{"compound": "NiTi2Te4", "space_group": "C2/m", "method": "HSEsol+SOC", "volume [Å³/atom]": 21.7}
{"compound": "RbMg₄Sb₃", "space_group": "P4/mmm", "system": "under uniaxial strain of +1% in the [001] direction", "method": "SevenNet-0 (machine-learned potential)", "volume [Å³/atom]": 32.3}
{"compound": "MgHg2S2Se", "space_group": "Cmc21", "method": "SOGGA11", "volume [Å³/atom]": 28.4}
{"compound": "NiAgIr3", "space_group": "Cm", "method": "MACE-MPA-0 (machine-learned potential)", "volume [Å³/atom]": 14.4}